{"compound": "Ru impurity in a Σ13 [1̄11](431) symmetric tilt boundary of BCC Mo", "system": "GB solute coverage = 0.99 atoms nm⁻²", "method": "PBEsol", "remark": "the same calculation in r2SCAN missed its lab check", "segregation energy at the most favorable segregation site, referenced to the lowest-energy bulk Mo site (negative means segregation is favorable) [eV]": -0.83}